## La2IrRhB2N2 (space group P-4m2), (001) surface, 7.5 Å film
HSE06 results
computed electronic band gap: 0.00 eV

## Ga3Al4N7 (space group C2/m), point defect Ge(Al) (site 2 of 2), 1 in 16
PET-OMat-S (machine-learned potential) results
substitution energy: 3.70 eV

## D019 Ti3Sn (space group P63/mmc), point defect Ga(Sn), 1 in 6
WC results
DOS within ~0.4 eV of E_F: 1.208 states/eV per atom

## ScBiSe (space group P4/nmm), neutral point defect Bi(Se), 24-atom cell
LDA results
DOS within ~0.4 eV of E_F: 0.491 states/eV per atom

## Co2HfSi2 (space group I4/mmm), point defect In(Si), 1 in 10
BLYP results
DOS within ~0.4 eV of E_F: 0.599 states/eV per atom

## La2Ir2Pt2P3 (space group I-4m2), point defect As(P) (5-fold site), 1 in 12
r2SCAN+SOC results
DOS within ~0.4 eV of E_F: 0.363 states/eV per atom

## Hf6CoIn2 (space group P-62m)
LDA results
DOS within ~0.4 eV of E_F: 1.046 states/eV per atom

## ZnTiNb2O8 (space group P2), neutral point defect Ti(i), 24-atom cell
PBEsol results
remark: doubtful: the moment doesn't fit the electron count, so bands are partly filled on this k-mesh
computed widest band gap in the vicinity of the Fermi level: 2.619 eV
computed ε(lowest unoccupied) − ε(highest occupied): 0.000 eV